{"compound": "RuTi", "space_group": "Pm-3m", "system": "Cl trapped at a vacancy of Ti, Cl next to 8 Ru and 5 Ti", "method": "r2SCAN", "remark": "not checked against measurements", "ZPE-uncorrected E_bind(Cl_i–vacancy) with attraction taken as positive [eV]": 4.21, "ZPE-corrected binding energy of interstitial chlorine to the vacancy (positive for attraction) [eV]": 4.26}
{"compound": "Ti2AlC", "space_group": "P6_3/mmc, hexagonal", "system": "bound Cl–vacancy pair, with the vacancy on the Ti site,, Cl next to 3 Ti, one Al atom moved from its own site to a site of Ti", "method": "r2SCAN", "remark": "not checked against measurements; the lone vacancy reconstructs, with one Al atom moved from its own site to a site of Ti", "ZPE-uncorrected E_bind(Cl_i–vacancy) with attraction taken as positive [eV]": 3.65, "ZPE-corrected binding energy of interstitial chlorine to the vacancy (positive for attraction) [eV]": 3.67}